Q: What does CCSD(T)//PBE0-D3(BJ) give for the gas-phase reaction SiMe3(iPr) → SiHMe3 + propene (remark: not checked against measurements)?
A: The single-step barrier height in enthalpy at 298 K is 378.1 kJ mol⁻¹.

Task: estimate the LAK + Landauer transport result for Cu at the Σ3 (111)[1-10] symmetric tilt grain boundary (coherent twin) in fcc Rh (substituting for Rh, 5.33 solute atoms per nm²) (remark: the same calculation in r2SCAN missed its lab check on pure metals' clean boundaries; may not be converged).
Answer: ΔγGB (specific resistance change from the clean GB) 0.247 fΩ m², RA product 0.314 fΩ m², electron reflection coefficient R (mean) 41.2 % and Landauer conductance per unit cross-sectional area 1.312 ×10¹⁵ S/m²

Task: estimate the ωB97M-V//r2SCAN+rVV10 result for the reaction O-SiMe2(NMe2)* + H2 → O-SiHMe2* + HNMe2 (co-reactant's ligand exchange; following O-H* + SiMe2(NMe2)2 → O-SiMe2(NMe2)* + HNMe2; the grafted Si is bonded to one O of the surface) on α-cristobalite SiO2(101) with 4.9 single silanols per nm² (1.63 nm² cell) (remark: not checked against measurements).
Answer: E_ads before reaction (negative = bound) -0.08 eV, E(separated products) − E(separated reactants) 0.91 eV, reaction energy ΔE, separated reactants → adsorbed products (before desorption) 0.65 eV and desorption energy of the gaseous product 0.26 eV

Q: What does r²SCAN give for Co at the Si position in TiSi2 (titanium silicide) (space group Fddd) (remark: not checked against measurements)?
A: The defect formation energy of dissolved Co, chemical potentials fixed by bulk Co and bulk Si is 1.44 eV.

Q: What does r2SCAN+rVV10 give for the reaction C4H7O2* + H2 → nPrCOOH + H* at a full inhibitor layer of butanoic acid (bound by nPrCOOH + NH2* → C4H7O2* + NH3; 4.3 per nm²) on amorphous Si3N4 with 4.3 NH2 and 4.3 NH per 100 Å² of surface (1.16 nm² cell) (remark: this method missed its lab check on layers' densities and losses; its edge-sharing tetrahedra may be unusually reactive; one patch of a glass that a learned potential made; the slab has a lower form)?
A: The activation energy Ea referenced to the adsorbed state is 1.87 eV, the transition-state level, with the zero of energy at the separated reactants is 1.78 eV, the reaction energy from the separated reactants to the adsorbed products is 0.40 eV, the E(separated products) − E(separated reactants) is 1.23 eV and the desorption energy of the gaseous by-product is 0.83 eV.

Task: estimate the PBEsol on HSE06 geometries result for Y on a lattice site in Si (charge 0, spin 1/2, about C1 symmetry, nucleus: Si with 4 Si at 2.32 to 2.37 Å, 2.32 Å from the atom with the most spin) (remark: sensitive to the k-mesh).
Answer: ∫(ρ↑ − ρ↓) dV over the atom's Voronoi cell 0.018 electrons

Task: estimate the r2SCAN ΔSCF on r2SCAN+rVV10 geometries result for an Al atom (bonded to O and 2 C, and to 2 Mo of the surface) of intact adsorbed AlMe2(OiPr) on bare Mo(110) slab (coverage 0.89 per nm²) (remark: not checked against measurements; at best metastable, as a reacted form is lower).
Answer: core-level Al 2p3/2 binding-energy shift (relative to Al bonded to O and 2 C in gaseous AlMe2(OiPr), after adding the adsorbate-free surface's work function) -2.07 eV, initial-state part of the Al 2p3/2 shift (relative to Al bonded to O and 2 C in gaseous AlMe2(OiPr), after adding the adsorbate-free surface's work function) 0.91 eV and final-state (screening) part of the Al 2p3/2 shift (relative to Al bonded to O and 2 C in gaseous AlMe2(OiPr), after adding the adsorbate-free surface's work function) -2.98 eV

Task: estimate the PBEsol (partly with r2SCAN force constants) + T-matrix and Boltzmann transport result for P at the Ge position in zinc blende GeSi (ordered model, charge +1, no free-carrier scattering, 1e20 defects/cm³) (remark: the same calculation in r2SCAN missed its lab check on dopants that give free carriers; the real, disordered material conducts heat much less well).
Answer: drop in κ_lat at T = 300 K 27 % and defect contribution to the thermal resistivity at 300 K 3.4 m K/kW

Task: estimate the LAK on r2SCAN geometries result for a Ga atom (bonded to 4 O; 3.51 Å from the defect) at an O vacancy (charge +2; the missing O was bonded to 1 In and 3 Zn; nearest metals Zn at 2.2 Å, In at 2.3 Å, Zn at 2.5 Å, Zn at 2.5 Å and Zn at 3.4 Å) in In-Ga-Zn oxide (amorphous, 3:1:2 metal atomic ratio) (remark: such values missed their lab check; a learned potential made the glass).
Answer: quadrupole interaction constant C_Q of the ⁷¹Ga nucleus 12.4 MHz

Task: estimate the HSE06 on r2SCAN geometries result for a Zn atom (bonded to 4 O; 3.17 Å from the defect) at interstitial H (charge +1; as a hydroxyl; nearest metals In at 2.6 Å, In at 2.7 Å, In at 2.8 Å, Ga at 2.8 Å and Zn at 2.9 Å) in a-InGaZnO4 model prepared by cooling at 270 K/ps (remark: such values missed their lab check; a learned potential made the glass; includes a lasting rearrangement of the glass; the sign means little, as η is near 1).
Answer: ⁶⁷Zn quadrupolar coupling constant C_Q -19.1 MHz

Q: What does harmonic transition-state theory on rev-vdW-DF2 give for the formation of CHCCH* and CH* from CHCHCCH* on (10-11)-oriented hexagonal MoSi2 with a terminating Si layer (remark: this method missed its lab check on barriers)?
A: The lg(k_fwd/s⁻¹) at 200 °C is -2.5, the lg(k_fwd/s⁻¹) at 300 °C is 0.3, the lg(k_fwd/s⁻¹) at 400 °C is 2.3 and the log10(k_rev/s⁻¹) at 300 °C, per site at unit coverages is 0.0.

Task: estimate the optB88-vdW//PBE0-D3(BJ) result for the gas-phase reaction Al(CH2CHCH2)(N(CH3)2)2 → Al(CH2CHCH2)(N(CH3)2) + N(CH3)2 (remark: not checked against measurements).
Answer: enthalpy change for the reaction at 298 K 353.5 kJ mol⁻¹